amorphous In-Ga-Zn-O (In:Ga:Zn = 4:2:3), In atom (bonded to 5 O; 3.57 Å from the defect) at an O vacancy (charge 0; the missing O was bonded to 2 In and 1 Ga; nearest metals Ga at 1.4 Å, In at 1.8 Å, In at 2.3 Å, Zn at 2.7 Å and Zn at 3.4 Å) by HSE06 on r2SCAN geometries (remark: such values missed their lab check, which had only other elements; a learned potential made the glass; the sign means little, as η is near 1) -> ¹¹⁵In NQCC (C_Q) 175 MHz
α-cristobalite SiO2(101) with 4.9 single silanols per nm², reaction O-Zr(C5H5)(NMe2)2* + H → O-Zr(C5H5)(NMe2)* + HNMe2 (ligand's removal by a hydrogen atom; following O-H* + ZrCp(NMe2)3 → O-Zr(C5H5)(NMe2)2* + HNMe2; the grafted Zr is bonded to one O of the surface), 1.63 nm² cell by ωB97M-V//r2SCAN+rVV10 (remark: not checked against measurements; the surface has already gained unpaired spins) -> energy barrier measured from the adsorbed state 0.13 eV
hydrogen interstitial (H_i) in low-density amorphous InGaZnO4, density 5.24 g/cc, site average by DFT (r2SCAN) (remark: a learned potential made the glass; not checked against measurements; in r2SCAN it would probably ionise first at some sites) -> lowest elementary-step migration energy of metal-bound H to another metal, charge -1 0.69 eV
isolated Al adatom at the B-type step (triangular microfacet) on Cu(111) by transition-state theory on r2SCAN+rVV10 (remark: this method missed its lab check on barriers; the adatom is metastable, as it's lower once it enters or rearranges the surface; only a scale, as the barrier is under 3 kT) -> on-terrace surface-diffusion hopping rate per path at 25 °C 5.1e+11 s⁻¹, on-terrace surface-diffusion hopping rate per path at 100 °C 7.1e+11 s⁻¹, on-terrace surface-diffusion hopping rate per path at 250 °C 1e+12 s⁻¹, on-terrace surface-diffusion hopping rate per path at 400 °C 1.3e+12 s⁻¹
Ir(111) with 3.9 F per nm² on its terrace, etch step *IrF3 + *F → IrF4(g) (the Ir is an adatom, and takes F from the terrace), 1.02 nm² cell by r2SCAN+rVV10 (remark: not checked against measurements; a higher saddle may lie on the way; a structure isn't fully relaxed) -> barrier height 0.77 eV, backward barrier from the adsorbed product state 0.27 eV
Al(acac)(CH3)/Mo(111) adsorption complex, acac: acetylacetonate by r2SCAN+rVV10//rev-vdW-DF2 (remark: the same calculation in rev-vdW-DF2 missed its lab check) -> formation energy (reference phases: Al(s), CH4(g), H2O(g), H2(g)) 1.08 eV
gas-phase reaction BF3(NCMe) → BF3 + MeCN, NCMe: acetonitrile by CCSD(T)//PBE0-D3(BJ) -> bond strength as the dissociation enthalpy at T = 298 K 26.2 kJ/mol
Ge(100)-(2×1), with one H on each dimer atom, reaction Ge-H* + TiCl4 → Ge-TiCl3* + HCl (ligand exchange on a hydrogen-ended surface), 1.28 nm² cell by r2SCAN+rVV10 -> zero-point vibrational energy (ZPVE) correction to the barrier height, measured from the adsorbed state -0.08 eV, zero-point vibrational energy (ZPVE) correction to the TS energy, relative to the separated reactants -0.06 eV, zero-point vibrational contribution to ΔE_ads in the pre-reaction state 0.01 eV, change in zero-point energy from the separated reactants to the separated products -0.04 eV
transition state for WF6 + B(OH)(OSiH3)2 → W(OB(OSiH3)2)F5 + HF in the gas phase, singlet path; second reactant: a molecular model of boron's hydroxyl; surface modeled: silica by ωB97X-D3(BJ) -> abs(ν_imag) 367 cm^-1, Hirshfeld charge of the first reactant fragment -0.02 e
bare CoSi2(111), ending in a Si-Co-Si trilayer, surface Co atom (bonded to 7 Si; 0.7 Å below the surface's top heavy atom; one of 9 alike) by r2SCAN ΔSCF on r2SCAN+rVV10 geometries (remark: its lab check passed, but had no case like this; its calibration, in a metal, may not carry over) -> binding energy of the Co 2p3/2 photoemission line (zero at the Fermi level, calibrated using one measured line) 778.24 eV
amorphous HfO2 with 6.7 OH per nm², tetrakis(tert-butoxo)hafnium adsorbed on a full inhibitor layer of butylphosphonic acid (bound by BuPO3H2 + OH* → PC4H10O3* + H2O; 3.3 per nm²), less one molecule per cell,, 1.19 nm² cell, gas at 10 Pa by transition-state theory on ωB97M-V//r2SCAN+rVV10 (remark: not checked against measurements; crowded by its periodic images; one patch of a glass that a learned potential made; with estimated vibrations) -> log₁₀ of the equilibrium fractional surface coverage of the undissociated molecule at 250 °C, reactions excluded -3.5
α-Si3N4 (P31c), Cr at the Si position, Wyckoff position 6c, coordinated by 4 N at an average distance of 1.74 Å by DFT (r2SCAN) -> QTAIM charge of the Cr atom with the defect in the +2 charge state 1.93 e, QTAIM charge of the Cr atom with the defect in the +1 charge state 1.89 e, QTAIM charge of the Cr atom with the defect in the 0 charge state 1.80 e, QTAIM charge of the Cr atom with the defect in the -1 charge state 1.65 e, QTAIM charge of the Cr atom with the defect in the -2 charge state 1.36 e
unimolecular gas-phase decomposition of HfF3(NH2) to HfF3 + NH2 by r2SCAN-D4//ωB97X-D3(BJ) (remark: not checked against measurements) -> bond dissociation energy (BDE) at 0 K 4.46 eV
aqueous cleavage of the Si-O bond of Si(OH)2-O in the ring Si(OH)2O(SiH2O) (a cluster model of strained SiO2) by acid hydrolysis with H3O⁺, associative attack at 1 molar etchant, with 3 more water molecules included explicitly by ωB97M-V/SMD//B3LYP-D4 (remark: this method missed its lab check; probably too high, as the hydronium must stay beside the bond) -> ΔGRC relative to isolated reactants (T = 25 °C) 32.0 kJ/mol, ΔG_TS1 relative to the sum of the isolated reactants (Si–O bond making, T = 25 °C) 47.9 kJ/mol, Gibbs energy change from the separated reactants to the first intermediate (adduct) at 25 °C 39.9 kJ/mol, ΔG of TS2 vs. separated reactants (H transfer, 25 °C) 41.7 kJ/mol, G(INT2, adduct) − G(separated reactants) at 25 °C 39.2 kJ/mol, Gibbs free energy of the third transition state (Si–O cleavage with 3 H transfers) relative to the separated reactants at 25 °C 49.8 kJ/mol
4H-SiC, Si monovacancy paired with the F interstitial, 4H phase, S = 3/2 center at the Si h site, net charge 0 e, local symmetry close to Cs by r2SCAN on HSE06 geometries (remark: such values missed their lab check; a state with opposed spins is lower; not HSE06's ground state; not corrected for spin contamination; values under 150 MHz may be the supercell's) -> DSS 1382 MHz, absolute value of the rhombic ZFS parameter E (spin-spin part) 11 MHz
elementary step CCCCC* + * → CCCC* + C* on Ru(0001) by r2SCAN+rVV10//rev-vdW-DF2 (remark: the same calculation in rev-vdW-DF2 missed its lab check) -> forward barrier Ea,fwd, referenced to the adsorbed reactant 1.03 eV